First-principles data

According to GGA-PBE, Al₅Cu₂NiRh₂ (No. 12) has an electronic DOS in a window of about ±0.2 eV centered on the Fermi energy of 0.310 states/eV per atom.

According to r²SCAN+rVV10, C₂HfN₃Nb₄ (No. 160) ((0001) biaxial strain, ε = -1.6%) has an electronic DOS in a window of about ±0.2 eV centered on the Fermi energy of 0.297 states/eV per atom.